Calculated properties

Compound, Case, Functional, Remark, "EB(Ta 4f7/2) (EF = 0, calibrated to one experimental line) [eV]", Ta 4f7/2 BE shift from the substrate signal [eV], Initial-state term of ΔEB(Ta 4f7/2) relative to the substrate line [eV], Final-state contribution to the Ta 4f7/2 core-level shift relative to the substrate peak [eV]
pristine Ta(110), "surface Ta atom (bonded to H and 10 Ta, and to 2 B of the adsorbate; level with the adsorbate-free surface's top heavy atom; one of 2 alike) beside reacted B2H6 (split into 2 × BH2 (on Ta) and 2 × H (on Ta)), adsorbed at an areal density of 0.81/nm²", r²SCAN ΔSCF on r²SCAN+rVV10 geometries, "its lab check passed, but had no case like this; other products may be lower", 21.93, 0.37, 0.36, 0.01